WC gives Heusler ScCu₂In in Fm3̄m, No. 225 a calculated band-gap energy of 0.00 eV.
DFT (PBE) gives a (112̄0) slab of LaCuO₂ (around 8 Å in thickness) an IP of 3.65 eV.